{"formula": "alpha-quartz SiO2", "sg": "P3221", "case": "vacancy of Si next to interstitial H, net spin 2 μB at charge +1 and 1 μB at charge 0", "xc": "DFT-HSE06", "transition level above valence band (+1/0) [eV]": 2.36, "transition level below conduction band (+1/0) [eV]": 5.46}
{"formula": "c-BN", "case": "complex of a Si-for-B substitution and a S-for-N substitution, in its lowest form at each charge", "xc": "DD-r2SCAN", "remark": "the pair may not be bound; not checked against measurements", "transition level above valence band (+1/0) [eV]": 5.27, "pressure coefficient of the transition level's height above the valence band (+1/0) [meV/GPa]": 13, "pressure coefficient of the transition level's depth below the conduction band (+1/0) [meV/GPa]": -10}
{"formula": "Al4Sb3As", "sg": "P-43m", "case": "Na on Al's site, an ordered alloy", "xc": "r2SCAN+rVV10 with HSE06 band edges", "remark": "spin-orbit coupling matters here, and is left out", "transition level above valence band (-1/-2) [eV]": 0.74, "transition level below conduction band (-1/-2) [eV]": 0.68}
{"formula": "an extra Ag atom in amorphous ZrSiO4", "case": "mean over cells' lowest sites", "xc": "r2SCAN+rVV10 on r2SCAN geometries", "remark": "not checked against measurements; a learned potential made the glass", "transition level above valence band (+2/+1) [eV]": 0.09}
{"formula": "baddeleyite-type HfO2", "case": "complex of a Si-for-Hf substitution and a Nb-for-Hf substitution, in its lowest form at each charge", "xc": "DFT-r2SCAN", "remark": "its two charges lie on unlike sites or axes; not checked against measurements", "transition level above valence band (0/-1) [eV]": 3.64, "pressure coefficient of the transition level's height above the valence band (0/-1) [meV/GPa]": -20, "pressure coefficient of the transition level's depth below the conduction band (0/-1) [meV/GPa]": 26}
{"formula": "ordered Hf0.5Zr0.5O2", "sg": "P-1", "case": "Cr at an interstitial site, an ordered alloy", "xc": "DFT-HSE06", "remark": "a lower state may be missing; less sure for a partly filled d or f shell; a charge may not be stable; the host's gap may be too narrow; this method missed its lab check", "transition level above valence band (+1/0) [eV]": 5.00, "transition level below conduction band (+1/0) [eV]": 0.45, "transition level above valence band (0/-1) [eV]": 5.12, "transition level below conduction band (0/-1) [eV]": 0.33}
{"formula": "Si2CN4", "sg": "Aea2", "case": "Pd-for-C substitution", "xc": "r2SCAN with HSE06 band edges", "remark": "less sure for a partly filled d or f shell; a charge may not be stable; the carriers may be the host's own; the host's gap may be too narrow", "transition level above valence band (+2/+1) [eV]": 0.00, "transition level below conduction band (+2/+1) [eV]": 5.77}
{"formula": "diamond-cubic Ge", "sg": "Fd-3m", "case": "S on Ge's site next to interstitial F, net spin 1 μB at charge 0 and 0 μB at charge -1", "xc": "DFT-HSE06", "remark": "one charge is never the lowest (negative U); it has rearranged away from the named sites", "transition level above valence band (0/-1) [eV]": 0.59, "transition level below conduction band (0/-1) [eV]": 0.20}
{"formula": "cubic diamond (C)", "case": "complex of a C vacancy and S at a substitutional site, net spin 1 μB at charge -1 and 0 μB at charge -2", "xc": "DD-r2SCAN", "transition level above valence band (-1/-2) [eV]": 4.75, "transition level below conduction band (-1/-2) [eV]": 0.83}
{"formula": "zinc-blende ZnS", "sg": "F-43m", "case": "interstitial O", "xc": "DD-RSH-CAM", "remark": "a lower state may be missing; this method missed its lab check", "transition level above valence band (+1/0) [eV]": 0.84, "transition level below conduction band (+1/0) [eV]": 3.25, "transition level above valence band (0/-2) [eV]": 2.74, "transition level below conduction band (0/-2) [eV]": 1.36}
{"formula": "4H-SiC", "sg": "P6_3mc", "case": "complex of a Sc-for-Si substitution and an O-for-C substitution, on the hexagonal site of C and the quasi-cubic site of Si, net spin 1 μB at charge 0 and 0 μB at charge -1", "xc": "HISS", "remark": "this method missed its lab check", "transition level above valence band (0/-1) [eV]": 2.97, "transition level below conduction band (0/-1) [eV]": 0.71}
{"formula": "zinc-blende GaAs", "case": "complex of a Ga monovacancy and a S-for-As substitution, net spin 1 μB at charge -1 and 0 μB at charge -2", "xc": "HISS", "remark": "this method missed its lab check", "transition level above valence band (-1/-2) [eV]": 0.70, "transition level below conduction band (-1/-2) [eV]": 1.02}
{"formula": "theta-Al2O3", "case": "N-for-O substitution, on the O site with 3 Al neighbours at a mean 1.79 Å, net spin 1 μB at charge 0 and 0 μB at charge -1, in a metastable form at charge -1", "xc": "DD-r2SCAN", "transition level above valence band (0/-1) [eV]": 4.59, "transition level below conduction band (0/-1) [eV]": 4.06}
{"formula": "inverse spinel Zn2SnO4", "sg": "P4_122", "case": "Ag at an interstitial site", "xc": "DFT-HSE06", "remark": "a lower state may be missing; less sure for a partly filled d or f shell; a charge may not be stable; the host's gap may be too narrow; the guest may have taken a host atom's site; this method missed its lab check", "transition level above valence band (+3/+2) [eV]": 0.70, "transition level below conduction band (+3/+2) [eV]": 2.61}
{"formula": "ordered Mg0.25Zn0.75Se", "sg": "P-43m", "case": "Ru-for-Zn substitution, an ordered alloy", "xc": "r2SCAN with HSE06 band edges", "remark": "less sure for a partly filled d or f shell; the host's gap may be too narrow", "transition level above valence band (+2/+1) [eV]": 0.58, "transition level below conduction band (+2/+1) [eV]": 2.06, "transition level above valence band (+1/0) [eV]": 1.02, "transition level below conduction band (+1/0) [eV]": 1.62, "transition level above valence band (0/-1) [eV]": 2.09, "transition level below conduction band (0/-1) [eV]": 0.55}
{"formula": "substitutional nitrogen impurity (N_O) in an amorphous oxide of In and Ga in the atomic ratio 1:5", "case": "mean over 8 sites with 3 Ga around the replaced O", "xc": "DFT-HSE06", "remark": "a learned potential made the glass; not checked against measurements, and a related check on crystals missed", "transition level above valence band (+1/-1) [eV]": 2.09}